Relaxed structures from a DFT study of interstitial O at the As core of the Frank partial of vacancy type in GaAs (F-43m)

They can include metastable forms and reference structures, such as a clean host or a free molecule. Learned potentials proposed many of the starting structures, and made any amorphous part.

The defect in the dipole's cell (As308Ga308O, charge -1, net moment 1 μB), relaxed in r2SCAN:
617
Lattice="21.3215 -21.2769 -1.8854 20.0624 21.2769 1.9412 0 0 16.0337" pbc="T T T"
As 23.969 -11.872 0.049
Ga 26.287 -11.029 0.032
As 26.293 -8.572 0.035
Ga 28.543 -7.609 0.011
As 33.072 -7.452 0.034
Ga 7.868 -6.63 0.035
As 28.519 -5.2 0.025
Ga 24.016 -4.538 0.044
As 7.921 -4.16 0.021
Ga 30.564 -3.876 0.036
As 35.281 -3.734 0.049
Ga 10.294 -3.624 -0.018
Ga 3.355 -2.955 0.02
As 24.11 -2.104 0.044
Ga 29.55 -1.695 0.037
Ga 26.373 -1.223 0.024
As 3.491 -0.47 0.027
As 37.703 -0.354 0.044
As 19.098 -18.343 0.087
Ga 21.484 -17.58 0.089
As 21.578 -15.117 0.069
Ga 23.936 -14.337 0.057
Ga 16.944 -14.103 0.075
As 17.003 -11.639 0.071
Ga 19.349 -10.949 0.064
Ga 12.434 -10.414 0.079
As 19.385 -8.5 0.066
As 12.457 -7.965 0.098
Ga 21.707 -7.753 0.055
Ga 14.825 -7.402 0.068
Ga 35.274 -6.26 0.052
As 21.718 -5.308 0.059
As 14.866 -4.975 0.079
Ga 17.209 -4.334 0.079
Ga 37.637 -2.851 0.052
As 17.298 -1.918 0.128
Ga 19.599 -1.173 0.089
Ga 12.736 -0.617 0.133
Ga 14.96 2.11 0.223
As 12.607 1.724 0.871
Ga 9.47 7.571 1.796
As 7.356 6.188 1.933
As 14.086 7.65 1.924
As 9.535 10.031 1.878
As 16.305 11.024 1.949
Ga 11.686 11.335 1.914
Ga 27.458 -14.286 2.029
As 27.475 -11.782 2.037
Ga 29.688 -10.619 2.016
As 29.765 -8.157 2.032
Ga 25.155 -7.757 2.041
As 8.961 -7.567 2.047
Ga 31.894 -6.781 2.042
As 25.158 -5.307 2.045
Ga 27.419 -4.38 2.029
As 31.895 -4.272 2.04
As 4.504 -3.837 2.023
Ga 6.893 -3.163 2.031
Ga 34.055 -2.932 2.046
As 27.737 -1.949 2.031
As 7.167 -0.66 2.002
As 34.063 -0.303 2.036
Ga 4.812 0.315 2.007
Ga 38.946 0.454 2.043
Ga 31.875 0.998 2.028
As 22.994 1.182 2.05
Ga 25.301 1.956 2.035
As 4.966 2.818 1.998
As 32.153 3.48 2.019
Ga 7.379 3.61 2.001
Ga 34.537 4.032 2.02
As 25.301 4.363 2.024
As 18.532 4.523 2.046
Ga 27.645 4.93 2.02
Ga 20.819 5.304 2.028
As 34.649 6.518 2.01
As 27.722 7.363 2.003
As 20.842 7.743 1.994
Ga 30.101 7.865 2.005
Ga 23.155 8.482 1.997
Ga 16.328 8.58 1.966
As 30.125 10.321 1.995
As 23.186 10.925 1.98
Ga 25.526 11.608 1.985
Ga 18.608 11.865 1.964
As 25.565 14.056 1.971
As 18.637 14.321 1.952
Ga 20.976 15.104 1.962
As 21.045 17.564 1.952
As 22.672 -18.407 2.094
Ga 17.93 -17.491 2.089
As 25.115 -15.148 2.061
As 18.059 -15.013 2.077
Ga 20.42 -14.277 2.073
As 20.48 -11.814 2.066
As 13.55 -11.341 2.073
Ga 22.816 -11.042 2.054
Ga 15.903 -10.722 2.076
As 22.846 -8.584 2.055
As 15.931 -8.274 2.082
Ga 18.278 -7.627 2.073
Ga 11.314 -6.971 2.067
As 18.307 -5.191 2.083
As 11.336 -4.494 2.077
Ga 20.62 -4.455 2.068
Ga 13.744 -4.123 2.079
As 20.714 -2.019 2.082
As 13.735 -1.73 2.107
Ga 23.013 -1.245 2.059
Ga 16.105 -1.078 2.101
As 16.261 1.314 2.103
Ga 18.526 2.093 2.068
Ga 13.982 5.253 2.13
As 11.56 4.748 2.525
As 12.749 1.493 3.39
As 10.846 6.881 3.671
Ga 12.893 8.275 3.91
As 12.891 10.71 3.925
As 15.148 14.249 3.943
As 17.502 17.598 3.944
As 19.961 20.875 3.936
Ga 26.275 -11.029 4.039
As 26.285 -8.571 4.045
As 12.453 -7.942 4.048
Ga 28.52 -7.578 4.029
As 33.077 -7.466 4.044
As 28.506 -5.179 4.04
Ga 30.562 -3.874 4.041
As 35.281 -3.736 4.047
Ga 3.352 -2.958 4.018
Ga 29.549 -1.693 4.018
Ga 26.382 -1.229 4.049
As 3.49 -0.475 3.98
As 37.7 -0.355 4.043
Ga 1.153 0.397 3.982
As 30.537 0.505 4.037
Ga 35.354 0.516 4.031
As 26.402 1.153 4.048
Ga 15.04 2.111 4.036
As 8.553 2.616 4.033
As 35.611 3.048 4.028
Ga 3.745 3.65 3.984
As 28.735 4.121 4.043
As 21.912 4.454 4.039
Ga 31.122 4.482 4.036
Ga 24.218 5.194 4.044
As 31.209 6.94 4.015
Ga 33.574 7.478 4.019
As 24.269 7.624 4.001
As 17.433 7.777 3.991
Ga 26.608 8.279 3.986
Ga 19.728 8.585 4
As 26.641 10.712 3.983
As 19.745 11.033 3.975
Ga 29.016 11.252 3.994
Ga 15.129 11.769 3.953
Ga 22.071 11.796 3.982
As 22.119 14.252 3.969
Ga 24.472 14.969 3.977
Ga 17.465 15.128 3.954
Ga 19.87 18.398 3.95
As 19.096 -18.344 4.095
Ga 21.482 -17.582 4.095
As 21.575 -15.119 4.078
Ga 23.932 -14.339 4.065
Ga 16.943 -14.11 4.08
As 23.962 -11.873 4.059
As 17.005 -11.647 4.075
Ga 19.351 -10.953 4.072
Ga 12.437 -10.394 4.06
As 19.389 -8.504 4.073
Ga 21.711 -7.756 4.062
Ga 14.819 -7.376 4.09
Ga 7.863 -6.638 4.053
Ga 35.275 -6.263 4.056
As 21.723 -5.312 4.067
As 14.848 -4.941 4.106
Ga 24.022 -4.541 4.053
Ga 17.197 -4.328 4.086
As 7.905 -4.171 4.054
Ga 37.635 -2.852 4.058
As 24.119 -2.108 4.061
As 17.26 -1.91 4.085
Ga 19.57 -1.166 4.068
Ga 8.24 0.111 4.122
As 19.565 1.264 4.099
Ga 21.862 2.02 4.054
As 15.163 4.504 4.094
Ga 17.424 5.343 4.051
Ga 10.274 -3.644 4.175
Ga 12.708 -0.789 4.15
Ga 11.035 3.097 4.251
As 10.348 -1.228 4.814
Ga 28.615 1.831 4.801
Ga 9.554 7.332 5.792
As 9.599 9.883 5.836
As 7.34 6.154 5.896
As 13.989 7.521 5.946
Ga 11.685 11.313 5.926
Ga 27.48 -14.29 6.032
As 27.483 -11.788 6.03
Ga 29.719 -10.664 5.96
As 29.777 -8.184 6.007
Ga 31.895 -6.781 6.04
Ga 27.419 -4.373 6.049
As 31.894 -4.267 6.047
As 4.466 -3.85 6.033
Ga 6.835 -3.163 6.046
As 6.913 -0.64 6.05
As 34.126 -0.335 6.045
Ga 4.656 0.338 6.006
Ga 38.944 0.451 6.048
Ga 31.936 0.875 6.038
Ga 25.226 1.915 6.042
As 4.942 2.822 5.989
As 32.15 3.415 6.028
Ga 7.369 3.606 6.005
Ga 34.523 4.021 6.032
As 25.341 4.345 6.029
Ga 27.669 5.064 6.025
Ga 20.804 5.292 6.046
As 34.648 6.507 6.024
As 27.708 7.461 6.011
As 20.853 7.734 6
Ga 30.104 7.887 6.013
Ga 16.242 8.512 5.986
Ga 23.164 8.481 6.004
As 30.131 10.339 6.004
As 23.187 10.922 5.988
As 16.28 10.977 5.964
Ga 25.53 11.587 5.994
Ga 18.587 11.842 5.975
As 25.564 14.039 5.985
As 18.625 14.305 5.962
Ga 20.967 15.096 5.969
As 21.04 17.558 5.956
As 22.67 -18.405 6.102
Ga 17.929 -17.491 6.097
As 25.125 -15.142 6.065
As 18.058 -15.012 6.087
Ga 20.418 -14.277 6.082
As 20.48 -11.814 6.076
As 13.54 -11.322 6.074
Ga 22.815 -11.042 6.065
Ga 15.901 -10.736 6.079
As 22.846 -8.583 6.066
As 15.933 -8.293 6.078
Ga 25.154 -7.755 6.052
As 8.973 -7.573 6.06
Ga 18.276 -7.632 6.077
Ga 11.358 -7.092 6.076
As 25.16 -5.305 6.057
As 18.303 -5.198 6.082
As 11.411 -4.665 6.087
Ga 20.614 -4.461 6.07
Ga 13.747 -4.013 6.109
Ga 34.072 -2.95 6.053
As 20.679 -2.027 6.072
As 27.758 -1.945 6.05
Ga 22.985 -1.256 6.059
Ga 16.206 -1.035 6.1
As 22.947 1.171 6.055
As 16.055 1.367 6.144
Ga 18.386 2.107 6.088
As 18.504 4.533 6.075
Ga 13.886 5.069 6.083
As 13.855 -1.57 6.161
As 12.1 3.426 6.397
Ga 28.616 1.832 7.273
As 10.364 -1.176 7.352
As 10.7 6.872 7.849
Ga 12.821 8.207 7.94
As 12.874 10.667 7.937
As 19.97 20.879 7.935
Ga 26.287 -11.031 8.043
As 26.294 -8.573 8.05
Ga 28.544 -7.609 8.027
As 28.52 -5.2 8.042
As 7.907 -4.16 8.045
Ga 10.273 -3.606 7.981
Ga 3.34 -2.956 8.033
Ga 26.373 -1.223 8.041
As 3.443 -0.47 8.014
Ga 8.285 0.229 7.951
Ga 1.124 0.4 8.009
As 30.537 0.505 8.037
As 26.403 1.157 8.036
As 8.567 2.845 8.036
As 35.612 3.045 8.035
Ga 3.747 3.657 7.988
As 28.734 4.127 8.012
As 21.921 4.452 8.044
Ga 31.122 4.483 8.016
Ga 24.224 5.193 8.017
As 31.209 6.941 8.015
Ga 33.57 7.491 8.021
As 24.267 7.622 8.013
As 17.44 7.774 7.987
Ga 26.606 8.275 8.032
Ga 19.733 8.58 7.994
As 26.637 10.708 8.01
As 19.745 11.028 7.981
Ga 29.01 11.25 8.009
Ga 15.106 11.76 7.958
Ga 22.069 11.791 7.988
As 15.141 14.246 7.951
As 22.108 14.245 7.977
Ga 24.458 14.959 7.981
Ga 17.459 15.128 7.961
As 17.5 17.599 7.951
Ga 19.87 18.401 7.957
As 19.096 -18.344 8.103
Ga 21.481 -17.579 8.103
As 21.578 -15.116 8.085
Ga 23.936 -14.336 8.072
Ga 16.945 -14.104 8.091
As 23.969 -11.872 8.065
As 17.005 -11.64 8.086
Ga 19.351 -10.951 8.081
Ga 12.433 -10.413 8.089
As 19.386 -8.501 8.081
As 12.456 -7.963 8.096
Ga 21.708 -7.754 8.071
As 33.071 -7.453 8.051
Ga 14.823 -7.399 8.075
Ga 7.863 -6.63 8.056
Ga 35.273 -6.261 8.069
As 21.718 -5.309 8.074
As 14.859 -4.97 8.079
Ga 24.017 -4.539 8.061
Ga 17.204 -4.333 8.087
Ga 30.565 -3.875 8.053
As 35.28 -3.734 8.065
Ga 37.636 -2.852 8.068
As 24.111 -2.106 8.06
As 17.274 -1.916 8.102
Ga 29.551 -1.695 8.054
Ga 19.581 -1.173 8.086
Ga 12.691 -0.604 8.132
As 37.704 -0.355 8.059
Ga 35.357 0.514 8.058
As 19.57 1.258 8.06
Ga 21.866 2.018 8.06
Ga 10.693 4.373 8.147
As 15.104 4.511 8.125
Ga 17.378 5.343 8.085
Ga 14.948 2.106 8.248
As 12.6 1.716 8.926
Ga 9.473 7.568 9.812
As 7.336 6.221 9.938
As 14.08 7.642 9.944
As 9.535 10.028 9.895
Ga 11.685 11.334 9.931
Ga 27.446 -14.271 10.048
Ga 29.687 -10.617 10.032
As 29.765 -8.155 10.049
Ga 27.418 -4.381 10.045
As 4.486 -3.839 10.039
Ga 6.862 -3.142 10.035
As 27.736 -1.95 10.048
As 7.031 -0.63 9.968
Ga 4.726 0.328 9.984
Ga 31.877 0.997 10.046
As 4.933 2.83 10.004
As 32.154 3.48 10.036
Ga 7.332 3.671 9.998
Ga 34.539 4.031 10.038
As 25.3 4.362 10.041
Ga 27.645 4.929 10.037
Ga 20.821 5.303 10.046
As 34.65 6.517 10.027
As 27.722 7.362 10.02
As 20.841 7.742 10.011
Ga 30.101 7.864 10.022
Ga 23.155 8.481 10.014
Ga 16.323 8.575 9.984
As 30.125 10.319 10.012
As 23.185 10.924 9.997
As 16.301 11.02 9.967
Ga 25.525 11.607 10.002
Ga 18.605 11.861 9.981
As 25.561 14.054 9.99
As 18.632 14.318 9.969
Ga 20.971 15.101 9.978
As 21.035 17.56 9.967
As 22.664 -18.407 10.111
Ga 17.932 -17.492 10.107
As 25.109 -15.144 10.08
As 18.061 -15.013 10.095
Ga 20.422 -14.278 10.091
As 20.482 -11.814 10.084
As 27.471 -11.771 10.055
As 13.55 -11.34 10.085
Ga 22.818 -11.044 10.072
Ga 15.903 -10.721 10.089
As 22.847 -8.585 10.072
As 15.931 -8.273 10.092
Ga 25.156 -7.76 10.058
As 8.962 -7.569 10.063
Ga 18.277 -7.625 10.086
Ga 11.319 -6.988 10.067
Ga 31.894 -6.78 10.059
As 25.158 -5.31 10.062
As 18.306 -5.189 10.092
As 11.349 -4.513 10.06
Ga 20.619 -4.454 10.08
As 31.896 -4.272 10.057
Ga 13.758 -4.134 10.094
Ga 34.056 -2.932 10.063
As 20.703 -2.018 10.083
As 13.77 -1.743 10.079
Ga 23.005 -1.246 10.068
Ga 16.13 -1.081 10.094
As 34.065 -0.302 10.055
Ga 38.944 0.453 10.062
As 22.993 1.181 10.065
As 16.26 1.312 10.122
Ga 25.3 1.955 10.051
Ga 18.523 2.093 10.087
As 18.535 4.522 10.065
Ga 13.976 5.244 10.151
As 11.555 4.718 10.545
As 12.732 1.457 11.442
As 10.839 6.863 11.69
Ga 12.884 8.267 11.927
As 12.888 10.705 11.942
Ga 28.52 -7.577 12.046
Ga 3.345 -2.951 12.036
Ga 29.547 -1.693 12.035
As 3.481 -0.467 12.004
O 9.777 -0.23 12.049
Ga 8.004 0.287 12.039
Ga 1.146 0.396 12.008
As 8.455 2.733 12.03
As 35.612 3.048 12.046
Ga 3.732 3.654 12.001
As 31.209 6.939 12.032
Ga 33.574 7.479 12.034
As 24.269 7.624 12.018
As 17.43 7.774 12.007
Ga 26.608 8.278 12.003
Ga 19.726 8.582 12.016
As 26.64 10.711 12
As 19.743 11.031 11.992
Ga 29.015 11.25 12.012
Ga 15.126 11.766 11.97
Ga 22.068 11.794 11.999
As 15.146 14.247 11.96
As 22.113 14.25 11.986
Ga 24.465 14.967 11.993
Ga 17.463 15.127 11.971
As 17.499 17.597 11.961
Ga 19.865 18.399 11.967
As 19.957 20.876 11.955
As 19.099 -18.344 12.115
Ga 21.486 -17.583 12.118
As 21.577 -15.119 12.099
Ga 23.934 -14.34 12.089
Ga 16.943 -14.109 12.097
As 23.962 -11.874 12.08
As 17.004 -11.644 12.091
Ga 19.35 -10.951 12.089
Ga 26.275 -11.03 12.062
Ga 12.44 -10.398 12.074
As 26.285 -8.571 12.066
As 19.386 -8.502 12.089
As 12.457 -7.947 12.059
Ga 21.709 -7.755 12.079
As 33.077 -7.465 12.06
Ga 14.823 -7.383 12.104
Ga 7.856 -6.642 12.066
Ga 35.275 -6.263 12.074
As 21.72 -5.31 12.082
As 28.506 -5.179 12.057
As 14.859 -4.949 12.12
Ga 24.02 -4.541 12.069
Ga 17.207 -4.328 12.1
As 7.881 -4.165 12.057
Ga 30.562 -3.874 12.058
As 35.281 -3.735 12.064
Ga 37.636 -2.851 12.077
As 24.112 -2.108 12.074
As 17.271 -1.91 12.095
Ga 19.579 -1.168 12.079
Ga 26.376 -1.23 12.064
As 37.704 -0.354 12.065
As 30.537 0.505 12.054
Ga 35.357 0.517 12.05
As 26.401 1.152 12.065
As 19.569 1.263 12.114
Ga 21.865 2.02 12.07
Ga 15.028 2.1 12.057
As 28.735 4.12 12.06
As 15.162 4.495 12.111
As 21.913 4.454 12.057
Ga 31.122 4.481 12.053
Ga 24.219 5.194 12.061
Ga 17.421 5.34 12.068
Ga 10.266 -3.798 12.167
Ga 12.928 -0.83 12.185
Ga 10.98 3.059 12.268
Ga 28.615 1.83 12.817
As 10.671 -1.464 12.882
Ga 9.551 7.339 13.809
As 7.325 6.187 13.924
As 9.597 9.887 13.853
Ga 11.685 11.314 13.943
Ga 29.717 -10.661 13.979
As 29.776 -8.182 14.024
As 4.471 -3.845 14.046
Ga 4.67 0.332 14.035
As 4.93 2.825 14.009
As 32.151 3.415 14.045
Ga 7.334 3.658 14.033
Ga 34.523 4.022 14.049
As 25.341 4.344 14.046
Ga 27.67 5.064 14.041
As 34.648 6.509 14.04
As 13.987 7.519 13.961
As 27.708 7.461 14.027
As 20.853 7.735 14.017
Ga 30.104 7.886 14.029
Ga 16.24 8.512 14.001
Ga 23.164 8.481 14.02
As 30.133 10.338 14.021
As 23.185 10.922 14.005
As 16.279 10.977 13.981
Ga 25.529 11.585 14.01
Ga 18.586 11.842 13.992
As 25.559 14.037 14
As 18.624 14.305 13.979
Ga 20.965 15.096 13.986
As 21.036 17.559 13.974
As 22.68 -18.405 14.127
Ga 17.93 -17.49 14.115
As 25.13 -15.146 14.091
As 18.057 -15.01 14.104
Ga 20.417 -14.276 14.1
Ga 27.483 -14.29 14.071
As 20.479 -11.812 14.094
As 27.484 -11.788 14.058
As 13.54 -11.32 14.093
Ga 22.814 -11.04 14.084
Ga 15.901 -10.735 14.096
As 22.845 -8.582 14.083
As 15.932 -8.292 14.098
Ga 25.153 -7.754 14.071
As 8.978 -7.57 14.072
Ga 18.275 -7.63 14.095
Ga 11.373 -7.118 14.102
Ga 31.895 -6.78 14.057
As 25.158 -5.304 14.074
As 18.303 -5.196 14.102
As 11.437 -4.697 14.121
Ga 20.615 -4.459 14.088
Ga 27.417 -4.373 14.065
As 31.894 -4.266 14.063
Ga 13.777 -4.032 14.132
Ga 6.84 -3.156 14.062
Ga 34.073 -2.95 14.07
As 20.677 -2.026 14.093
As 27.754 -1.945 14.065
Ga 22.984 -1.256 14.076
Ga 16.287 -1.036 14.146
As 6.936 -0.634 14.058
As 34.126 -0.334 14.063
Ga 38.951 0.452 14.072
Ga 31.936 0.875 14.055
As 22.948 1.171 14.072
Ga 25.226 1.915 14.059
Ga 18.396 2.11 14.103
As 18.507 4.536 14.092
Ga 13.877 5.066 14.092
Ga 20.806 5.293 14.062
As 13.965 -1.6 14.235
As 16.07 1.363 14.16
As 12.084 3.427 14.401
Ga 28.616 1.832 15.29
As 10.427 -1.205 15.405
Ga 8.33 0.23 15.948
As 10.701 6.882 15.865
Ga 1.155 0.398 16.041
As 8.581 2.849 16.03
Ga 3.757 3.651 16.017
As 28.734 4.127 16.029
Ga 31.122 4.484 16.033
Ga 24.225 5.194 16.034
As 31.209 6.941 16.032
Ga 33.57 7.493 16.038
As 24.268 7.624 16.03
As 17.441 7.777 16.002
Ga 12.823 8.212 15.955
Ga 26.607 8.276 16.049
Ga 19.735 8.582 16.01
As 12.876 10.671 15.953
As 26.638 10.708 16.026
As 19.746 11.03 15.997
Ga 29.011 11.251 16.023
Ga 15.107 11.762 15.975
Ga 22.07 11.793 16.005
As 15.143 14.248 15.969
As 22.11 14.248 15.993
Ga 24.46 14.962 15.998
Ga 17.461 15.13 15.979
As 17.503 17.601 15.97
Ga 19.873 18.403 15.978
As 19.981 20.879 15.968
As 30.536 0.505 16.054
Ga 35.356 0.515 16.075
As 26.403 1.158 16.053
As 19.576 1.258 16.078
Ga 21.87 2.019 16.078
As 35.612 3.046 16.053
As 15.101 4.515 16.135
As 21.922 4.453 16.061
Ga 17.376 5.346 16.098
Ga 10.693 4.387 16.156
